- amorphous multicomponent oxide with In, Ga and Zn cations in a mole ratio of 3:1:2, nearest metal to an H on metal at an O vacancy holding one H (charge +1): r2SCAN ΔSCF (remark: not checked against measurements; a learned potential made the glass; some sites include a lasting rearrangement of the glass) scatter (1σ) of the core-level Zn 2p binding-energy shift (over 9 sites where that is Zn) 0.17 eV